{"compound": "Al solute atom in the Σ7 (321)/[1̄11] symmetric tilt GB in face-centred cubic Cu", "system": "one solute atom per 0.96 nm²", "method": "RPBE", "remark": "the same calculation in r2SCAN missed its lab check", "segregation energy from a substitutional site in bulk Cu (negative if bound) (most stable site) [eV]": -0.07}